DFT results

According to LDA+U, Li2Mg3F8 (R-3m) (remark: doubtful) has a directional harmonic mean hole mass ⟨1/mh*⟩⁻¹ of 3.760 m_e. At the r²SCAN level, InGa2AlO6 (R3) (+3% uniaxial strain along [0001]) (remark: doubtful) shows a directional harmonic mean hole mass ⟨1/mh*⟩⁻¹ of 1.536 m_e. At the GGA-PBE level, Ba2ZnBiSb (Ima2) (+2.4% biaxial strain in the (100) plane, other dimensions held) shows a directional harmonic mean hole mass ⟨1/mh*⟩⁻¹ of 0.187 m_e, a ΔE vs. the undeformed cell of 9.005 meV per atom and a direction-averaged in-plane stress σip (positive for tension) of 1.518 GPa. At the LDA (VWN) level, HfPtS4 (P2/m) (+1.6% biaxial strain in the (001) plane) shows a directional harmonic mean hole mass ⟨1/mh*⟩⁻¹ of 0.560 m_e. According to rSCAN, Ga3Al2Sb5 (Imm2) has a directional harmonic mean hole mass ⟨1/mh*⟩⁻¹ of 0.120 m_e. At the GGA-PBE level, Y2HfSiO7 (Cm) (-0.5% uniaxial strain along [001]) (remark: doubtful) shows a directional harmonic mean hole mass ⟨1/mh*⟩⁻¹ of 1.693 m_e. At the GGA-PBEsol level, Ge3Si3N8 (C2) (-2% biaxial strain in the (010) plane) (remark: doubtful) shows a directional harmonic mean hole mass ⟨1/mh*⟩⁻¹ of 1.329 m_e. According to AM05, Ba2ScTaO6 (P4/mmm) has a directional harmonic mean hole mass ⟨1/mh*⟩⁻¹ of 1.562 m_e, a Voigt–Reuss–Hill shear modulus of 104.5 GPa, an aggregate Young's modulus Y (VRH) of 257.3 GPa, an elastic tensor component C11 of 333.0 GPa and an elastic tensor component C12 of 87.94 GPa. At the r²SCAN level, Ga4PAs2Sb (Cm) shows a directional harmonic mean hole mass ⟨1/mh*⟩⁻¹ of 0.116 m_e. According to PBE+D3(BJ), Sn3S5Se (P3m1) (-1.5% biaxial strain in the (0001) plane) has a directional harmonic mean hole mass ⟨1/mh*⟩⁻¹ of 0.490 m_e, a ΔE vs. the undeformed cell of 4.837 meV per atom and a direction-averaged in-plane stress σip (positive for tension) of -2.262 GPa. At the r²SCAN level, Zn5Se3Te2 (Imm2) (+2% uniaxial strain along [001], other dimensions held) shows a directional harmonic mean hole mass ⟨1/mh*⟩⁻¹ of 0.394 m_e, a ΔE vs. the undeformed cell of 2.266 meV per atom and a uniaxial stress (tension positive) of 1.568 GPa. According to GGA-PBE, Hf2S3O (P2_1) (+2.4% biaxial strain in the (001) plane) has a directional harmonic mean hole mass ⟨1/mh*⟩⁻¹ of 0.579 m_e, a ΔE vs. the undeformed cell of 10.91 meV per atom and a direction-averaged in-plane stress σip (positive for tension) of 3.776 GPa. According to GGA-PBEsol, NaLiAg2In4S8 (C2) (+4.5% biaxial strain in the (001) plane, other dimensions held) has a directional harmonic mean hole mass ⟨1/mh*⟩⁻¹ of 0.491 m_e, a ΔE vs. the undeformed cell of 29.72 meV per atom and a direction-averaged in-plane stress σip (positive for tension) of 3.994 GPa. According to GGA-PBE, LuAl3O6 (R3) (+1.6% uniaxial strain along [1-100], other dimensions held) (remark: doubtful) has a directional harmonic mean hole mass ⟨1/mh*⟩⁻¹ of 2.443 m_e. According to GLLB-SC, Mg2GeO4 (Fd-3m) (remark: doubtful: the pseudopotential, basis or grid may have caused an error) has a directional harmonic mean hole mass ⟨1/mh*⟩⁻¹ of 2.334 m_e. At the rev-vdW-DF2 level, KNaCl2 (P-3m1) (+1.5% biaxial strain in the (0001) plane, other dimensions held) shows a directional harmonic mean hole mass ⟨1/mh*⟩⁻¹ of 1.456 m_e, a ΔE vs. the undeformed cell of 1.776 meV per atom and a direction-averaged in-plane stress σip (positive for tension) of 0.696 GPa.